Calculations on an isolated slab with 5 metal-atom layers built from bulk non-polar Pbcn ZrO2 in the (111) orientation (Miller indices referred to a 5.0 × 5.6 × 5.2 Å cell, clean surface) with r2SCAN+rVV10 (remark: not checked against measurements; the Pbcn crystal isn't quite a minimum; it may have no barrier to the lower form; only metastable) yield an average bond length in cation layer 1 from the surface (averaged over both surfaces) of 2.066 Å, an average bond length in cation layer 2 from the surface (averaged over both surfaces) of 2.096 Å and an average bond length in cation layer 3 from the surface (averaged over both surfaces) of 2.095 Å.

With ωB97M-V//ωB97X-D3(BJ), we obtain for the gas-phase dissociation Pd(allyl)(NH2)⁺ → Pd(allyl)⁺ + NH2 (remark: not checked against measurements) a D(0 K) of 1.72 eV.

Calculations on MoO(C6H6)* on O-precovered Mo(110), 10.7 O nm⁻² (slab cell with a surface area of 1.12 nm²) with r2SCAN+rVV10//rev-vdW-DF2 (remark: the same calculation in rev-vdW-DF2 missed its lab check on clean surfaces; the layer rearranges into a higher form than its reference, and a lower one may exist; the layer has a lower arrangement that the search missed; it binds differently on the clean surface) yield a coverage-induced change in adsorption energy from the clean surface (positive if weaker) of 1.23 eV.

With r2SCAN+rVV10, we obtain for the etch step (*C)3SiH + CF3(g) → (*C)3Si• + CHF3(g) (CF3• taking H) on 4H-SiC(0001), with one H on each top Si atom (0.98 nm² cell) (remark: not checked against measurements; on the hexagonally stacked one of this polytype's two terraces) an adsorption energy ΔE_ads of the unreacted species (more negative = more strongly bound) of -0.17 eV, an E_rxn (non-interacting products minus non-interacting reactants) of -0.69 eV, an E(adsorbed products) − E(separated reactants) of -0.84 eV and a desorption energy of the gas-phase product of 0.15 eV.

Calculations on Ti-site-substituted SrTiO3 in the perovskite structure (1 Zr per 4 f.u.) ((001) film, -1% biaxial strain, space group P1, pseudocubic axes with a ≤ b, single domain, T = 0 K, constant strain) with GGA-PBEsol (remark: the same calculation in r2SCAN+rVV10 missed its lab check; for one orientation of the dopants; the cell is polar, so this may be a frozen ferroelectric's response; its symmetry isn't settled; r2SCAN+rVV10 missed a lab check of how strain shifts anatase's soft mode; omits the quantum motion that keeps real SrTiO3 non-polar) yield a change in out-of-plane polarization from 0 to 1 MV/cm, for the softer sign of the field of 4.42 μC/cm2 and an out-of-plane energy storage density at 1 MV/cm (softer polarity) of 2.23 J/cm³.

With RPBE, we obtain for the Σ11 (554)/(-1-18)[1-10] asymmetric tilt grain boundary in bcc Nb (remark: the same calculation in r2SCAN missed its lab check) a grain boundary energy of 1.196 J/m².

Calculations on a vacancy of Se in free-standing monolayer WSe2 (2H) under 2% biaxial compression with dielectric-dependent range-separated hybrid r2SCAN yield a stable charge state at midgap Fermi level of 0.00 e, an upper limit of the stable charge-state range of 0.00 e and a lowest accessible stable charge state q of -1 e.

Calculations on the band of the O-H stretch of OH bonded to Hf (the 3rd highest in wavenumber of 3 such; one mode per cell) at the reacting site before the step Hf-O-H* + SiCl4 → Hf-O-SiCl3* + HCl (earlier: HfCl4 binds at O-H and loses Cl as HCl, then H2O replaces the grafted group's Cl with OH, releasing HCl (three times)) on α-cristobalite SiO2(101) with 4.9 single silanols per nm² (1.6 nm² cell) with GGA-PBEsol (remark: such values missed their lab check in r2SCAN+rVV10) yield a ν̃_harm of 3709 cm-1.

With PBE0-D3(BJ)/SMD//B3LYP-D4, we obtain for the aqueous wet-etch step in which water, with help from H3PO4, breaks the Si-O bond of the low-k OSG model Si(OSiH3)2(CH3)-OSiH3 (explicit solvation by 3 further H2O, 1 mol dm⁻³ etchant, direct mechanism involving no adduct, as an alternative to the lowest route found) (remark: this method missed its lab check) an effective activation Gibbs energy at 25 °C (maximum rise above the lowest preceding minimum, reactants included) of 104.0 kJ mol⁻¹.

With transition-state theory on rev-vdW-DF2//r2SCAN+rVV10, we obtain for H2O adsorbed on a full inhibitor layer of hexanethiol (bound by HexSH + OH* → C6H13S* + H2O; 4.2 per nm²) on amorphous HfO2 film surface with an areal OH density of 6.7/nm² (supercell area 1.19 nm², p_gas = 10 Pa) (remark: r2SCAN+rVV10 missed its lab check on layers' densities and losses; one patch of a glass that a learned potential made) a common logarithm of the fraction of sites occupied by the intact molecule at equilibrium at 250 °C, disregarding reactions of -6.8.

Calculations on the reaction O-H* + SiMe3(NHSiMe3) → O-SiMe3* + SiMe3(NH2) (first ligand exchange) on hydroxylated α-Al2O3(0001) with 15.3 bridging OH/nm² (in-plane supercell area 1.37 nm²) with HSE06-D3(BJ)//r2SCAN+rVV10 (remark: not checked against measurements) yield an E_ads of the unreacted molecule (negative = bound) of -0.96 eV, a reaction energy with both reactants and products at infinite separation of -0.36 eV, a reaction energy ΔE, separated reactants → separated products, at the most favorable site found of -0.49 eV, a reaction energy to the adsorbed product state, referenced to the separated reactants, before desorption of -1.17 eV and a product desorption energy of 0.81 eV.

With transition-state theory with Eckart tunneling on CCSD(T)//ωB97X-D3(BJ), we obtain for the gas-phase oxidative addition RhCl(PF3) + N2H4 → Rh(NH2)2Cl(PF3) (remark: the same calculation in ωB97M-V missed its lab check on rates; needs a change of spin, so may be far slower; may be far slower at low pressure; a path in another spin may be far faster; its basis overbinds saddles with such heavy atoms, so the barrier is probably too low) a decadic logarithm of the infinite-pressure rate coefficient in cm³ s⁻¹ molecule⁻¹ for the triplet route at 100 °C of -19.8, a decadic logarithm of the infinite-pressure rate coefficient in cm³ s⁻¹ molecule⁻¹ for the triplet route at 200 °C of -18.6, a decadic logarithm of the infinite-pressure rate coefficient in cm³ s⁻¹ molecule⁻¹ for the triplet route at 300 °C of -17.8 and a decadic logarithm of the infinite-pressure rate coefficient in cm³ s⁻¹ molecule⁻¹ for the triplet route at 400 °C of -17.2.